Simulation summary

| compound | space group | case | method | remark | result | measured |
|---|---|---|---|---|---|---|
| (112̄0) Ir₃Si₂ surface | P3̄m1 | 7.9 Å thick film | DFT-HSE06 | doubtful: it includes the strain energy of another functional's geometry | surface energy 2.50 J/m2 | - |
| Mn2Ag2AsS6 | C2/m | (110) surface, 5.1 Å film | DFT (LDA) | not the ground state; doubtful: it includes the strain energy of another functional's geometry | surface energy 0.71 J/m2 | - |
| Sc₇NiI₁₂ | R3̄ | neutral v_I center (site 1 of 2), 40-atom host supercell | DFT-r2SCAN | - | mean outward shift of the defect site's first shell of neighbours 0.225 Å; largest shift of a host atom 0.360 Å | - |
| Sn₂Ge₈S₂TeSe₇ | Pm | - | PET-OMat-S (machine-learned potential) | - | shear modulus (Hill average) 19.77 GPa; Young's modulus (Hill average) 49.52 GPa; highest zone-centre vibration of the computed cell 247.6 cm⁻¹; Poisson's ratio (Hill average) 0.252; longitudinal speed of sound in a polycrystal 3.373 km/s; transverse speed of sound in a polycrystal 1.941 km/s | - |
| YAlN₂ | Pna2₁ | Ga_Y center, on 1 of 8 sublattice sites | DFT-HSE06 | - | calculated widest gap near the Fermi level 3.946 eV; calculated gap between filled and empty levels 3.946 eV | - |
| (112̄0) GdTlSe₂ surface | R3̄m | 8.3 Å thick film | HSEsol | - | calculated band gap 2.03 eV | - |
| NbCr2Mn3Ru6 | C2/m | - | BEEF-vdW | - | density of states within about 0.4 eV of the Fermi level 0.935 states/eV per atom; spin polarisation near the Fermi level 60.60 %; largest spin moment on one atom 3.160 μB | - |
| (100) BaRuIrGe₂ surface | I4̄m2 | 12.8 Å thick film | DFT-PBEsol | - | surface energy 1.55 J/m2 | - |
| MoReS₃Se | Cm | free-standing 2D crystal, thickness 1 layer | rVV10 | - | cleavage energy 0.51 J/m2 | - |
| SnGe | P4̄m2 | Sb_Ge center (next to 2 Ge and 2 Sn), on 1 of 16 sublattice sites | DFT-HSE06 | - | substitution energy 0.25 eV | - |
| Hf₅AgSn₃ | P6₃/mcm | - | r2SCAN-L | - | density of states within about 0.4 eV of the Fermi level 0.683 states/eV per atom | - |
| BiSbSeTe₂ | - | Br_Te center (next to 3 Bi) in a sheet, 12.5% Br-doped | DFT (LDA) | doubtful | net spin moment of the cell 0.342 μB; largest spin moment on one atom 0.015 μB | - |
| rhombohedral BiFeO₃ | R3c | Be_Bi center, on 1 of 8 sublattice sites | MS0 | - | substitution energy -0.50 eV | - |
| (001) SnS surface | P4/nmm | 11.5 Å thick film | DFT-r2SCAN | - | electron affinity 3.42 eV | SnS (Pnma): electron affinity 3.65 eV (single crystal, 300 K, XPS and IPES) |
| (110) YMoN₃ surface | Pmc2₁ | 12.1 Å thick film | DFT-r2SCAN | - | ionization potential 6.13 eV | - |
| Ni4AgAl5 | P4/mmm | (110) surface, 8.1 Å film | DFT (LDA) | - | work function 4.87 eV | - |
| HfZr5In6 | Immm | - | DFT-PBEsol | - | elastic Debye temperature 299.8 K | - |
| Sc₃Zr | C2/m | - | HSE03+SOC | - | density of states within about 0.4 eV of the Fermi level 1.331 states/eV per atom | - |
| Ba3BiO | R-3m | Sb substituting for Bi, 1 in 7 | DFT-HSE06 | - | substitution energy -0.24 eV | - |
| (112̄0) UHg₂ surface | P6/mmm | 10.1 Å thick film | DFT (LDA) | - | density of states within about 0.2 eV of the Fermi level 2.238 states/eV per atom; spin polarisation near the Fermi level 60.41 %; largest spin moment on one atom 2.540 μB | - |
| (112̄0) YScPd₄Sn₂ surface | R3̄m | 6.9 Å thick film | DFT (LDA) | doubtful: it includes the strain energy of another functional's geometry | surface energy 1.46 J/m2 | - |
| Ti₃C₂O | C2/m | Sn_Ti center (site 1 of 2), on 1 of 18 sublattice sites | r2SCAN+SOC | doubtful: it includes the strain energy of another functional's geometry | substitution energy 6.23 eV | - |
| Ir3Co4 | I4/mmm | - | DFT-r2SCAN | - | magnetic moment 1.29 μB/atom | - |
| Sr2AlBiO6 | I4/m | (100) surface, 11.1 Å film | HISS | - | electron affinity 4.87 eV | - |
| Fe₅Al | C2/m | Pt_Fe center (next to 8 Fe), on 1 of 20 sublattice sites | MACE-MPA-0 (machine-learned potential) | - | substitution energy -0.09 eV | - |
| InSe | Pmmn | Sn_In center (6-fold site), on 1 of 12 sublattice sites | DFT-PBEsol | - | density of states within about 0.4 eV of the Fermi level 0.173 states/eV per atom | - |
| Nb2CrFe3 | R-3m | neutral Cr vacancy, 24-atom cell | DFT-r2SCAN | doubtful: two programs disagree under PBEsol | net spin moment of the cell 19.01 μB | - |
| rock-salt TiO | - | - | LAK | - | density of states within about 0.4 eV of the Fermi level 0.690 states/eV per atom | - |
| Mo₄GaGeC₂ | P6̄m2 | - | DFT-PBEsol | - | density of states within about 0.4 eV of the Fermi level 0.566 states/eV per atom | - |
| LuInI₆ | C2 | free-standing 2D crystal, 2 monolayers | HSE06+D3 | doubtful | hole mass (harmonic mean over directions) 0.709 m_e | - |
| Cd6ZnTe7 | R3m | - | vdW-DF2 | - | calculated widest gap near the Fermi level 0.383 eV; calculated gap between filled and empty levels 0.383 eV | - |
| NbCr2Se6 | C2/m | - | PBEsol+DMFT | - | largest lasting moment of a d shell in the paramagnet 2.913 μB; largest instantaneous moment of a d shell 3.210 μB | - |